Calculated properties

formula, space group, system, method, volume [Å³/atom]
Ga₃SiB₂O₈(BO₃), P1, spin-paired calculation, r2SCAN, 10.5
Al₆Ge, Cmcm, -, r2SCAN, 17.6
FePdAl₂, Fm3̄m, -, r2SCAN+rVV10, 13.1
Y3Zr2N4, P-3m1, -, r2SCAN+rVV10, 15.1
LiMg₂CoFeS₅, P3m1, -, r2SCAN, 18.1
YIrW₃O₁₂, R3̄, -, r2SCAN, 19.7
Cs₅KAsI₃, P2₁/c, -, r2SCAN, 54.0
Ag₄Cu₅O₁₀, C2/m, -, r2SCAN, 12.0